Simulation summary

Q: What does r²SCAN give for D022 Al3Ti(112) with 8.2 O atoms per nm², deposited at random and annealed (averaged over 2 configurations, surface cell area 110 Å²)?
A: The mean Al-O bond length between added atoms and the substrate is 1.82 Å and the mean Ti-O bond length between added atoms and the substrate is 1.94 Å.

Q: What does r²SCAN give for L12 Al3Lu(111) with 8.3 O atoms per nm², deposited at random and annealed (mean of 2 samples, 120 Å² surface cell)?
A: The mean Al-O bond length between added atoms and the substrate is 1.79 Å and the mean Lu-O bond length between added atoms and the substrate is 2.17 Å.

Task: estimate the r²SCAN result for CsCl-structured OsAl(110) with a thin SiO2 capping layer made by melt-quenching (38×10¹⁸ atoms/m² layer, arithmetic mean of 2 samples, lateral supercell area 102 Å²) (remark: a learned potential made the layer; the bare face reconstructs in this cell).
Answer: mean Al-O bond length between added atoms and the substrate 1.86 Å, mean Os-O bond length between added atoms and the substrate 2.23 Å and mean Os-Si bond length between added atoms and the substrate 2.40 Å

Task: estimate the r²SCAN result for Al-terminated θ-CuAl2(110) with 16.0 O atoms per nm², deposited at random and annealed (mean of 2 samples, cut with its top layer 1.35 Å above the next (Al) layer, termination variant 1, 163 Å² surface cell).
Answer: mean Al-O bond length between added atoms and the substrate 1.81 Å

Task: estimate the r²SCAN result for CsCl-type NiAl(110) with 7.5 O atoms per nm², deposited at random and annealed (mean of 2 samples, 93 Å² surface cell).
Answer: mean Al-O bond length between added atoms and the substrate 1.77 Å and mean Ni-O bond length between added atoms and the substrate 2.02 Å

Task: estimate the r²SCAN result for P21/m AuAl(010) with one adsorbed O atom per cell (160 Å² surface cell, cell with β = 92°).
Answer: mean Al-O bond length between added atoms and the substrate 1.74 Å

Task: estimate the r²SCAN result for Al-terminated θ-CuAl2(110) under a thin melt-quenched SiO2 layer deposited with about 4 extra O atoms per nm² (layer of 43 atoms per nm², mean of 2 samples, cut with its top layer 1.35 Å above the next (Al) layer, termination variant 1, 163 Å² surface cell) (remark: a learned potential made the layer).
Answer: mean Al-O bond length between added atoms and the substrate 1.85 Å and mean Al-Si bond length between added atoms and the substrate 2.65 Å

Task: estimate the r²SCAN result for D022 Al3Hf(112) with one adsorbed O atom per cell (surface cell area 116 Å²).
Answer: mean Al-O bond length between added atoms and the substrate 1.85 Å and mean Hf-O bond length between added atoms and the substrate 2.05 Å

Q: What does r²SCAN give for D513 Ni2Al3(11-20) with one adsorbed O atom per cell (surface cell area 135 Å²)?
A: The mean Al-O bond length between added atoms and the substrate is 1.77 Å and the mean Ni-O bond length between added atoms and the substrate is 2.05 Å.